GdCuO2 (P63/mmc, #194), temperature: 300 by HSE (remark: without scattering by spins) -> lattice contribution to the thermal conductivity at 300 K, maximum over all directions (Boltzmann transport, HSE06) 24.27 W/(m K), isotopically pure mean κ_L at 300 K (HSE06, BTE) 20.42 W/(m K), 300 K lattice thermal conductivity (LTC) along a from the Peierls–Boltzmann equation using HSE06 17.85 W/(m K), bb component of the lattice thermal conductivity tensor at 300 K (BTE with HSE06 force constants) 17.85 W/(m K), HSE06 κ_ph(300 K) along the crystallographic c axis from the Peierls–Boltzmann equation 24.27 W/(m K)
TaSi2P4 (R3m) by r²SCAN+D4 -> theoretical E_g 0.00 eV
Pt5Al2O4 (R-3m) by r²SCAN, intrinsic part, bands filled at 300 K -> SHC for spin along the spin-current direction (r2SCAN) 656 ħ/e S/cm, spin-Hall conductivity (SHC) at the r²SCAN level 562 ħ/e S/cm
AlIr5V6O24 (C2/m, #12) by r²SCAN+U -> G 56 GPa, Young's modulus (Y) 143 GPa
Th(CN2)2 (Fddd), temperature: 300 by Boltzmann equation in the hybrid HSE06 -> κ_l,avg (HSE06, T = 300 K) 7.82 W/(m K), HSE06 Boltzmann-transport lattice thermal conductivity κ_l along the poorest-conducting direction at 300 K 6.38 W/(m K), κ_L anisotropy (max/min) at 300 K from the HSE06 phonon BTE 1.35, HSE06 average phonon linewidth-to-frequency ratio at 300 K 1.8 %, ratio of coherences' conductivity κ_C to total lattice thermal conductivity at 300 K (Boltzmann equation, HSE06) 6.77 %
Ba5Sn6O15 (P-3m1, #164) by r²SCAN+rVV10 -> D_calc 6.45 g cm⁻³, E_hull (compound itself excluded from the hull) 67 meV atom⁻¹, cohesive energy (E_coh) 5.27 eV/atom
HgZn3Se4 (Pmn21, #31) by r²SCAN+rVV10 -> bulk elastic modulus 64 GPa
Ag2Zn2Fe(PO4)3 (Cc) by r²SCAN+U -> bulk elastic modulus 132 GPa
Sc5Ti3N8 (R-3m) by r²SCAN -> net magnetization 0.00 μB per atom
MgZnGe2P4 (I-4) by r²SCAN+rVV10 -> bulk elastic modulus 79 GPa
CuTa2O6 (P21/c, #14) by HSE06, on the structure from r²SCAN+U -> high-frequency dielectric constant 4.88
SrTmInO4 (Pmc21, #26) by r²SCAN (remark: 4f moments left out) -> net magnetization 0.00 μB per atom
MgRhIn2 (311) (Fm-3m, #225) by r²SCAN -> γ_surf 0.32 J m⁻²
KHg2AlTe4 (P3121, #152) by r²SCAN -> atomic volume 36.3 Å³/atom
Ru2B3 (P63/mmc, #194) by r²SCAN -> theoretical E_g 0.00 eV
La6Cu7ScO14 (R-3) by r²SCAN -> G 29 GPa, Young's modulus (Y) 79 GPa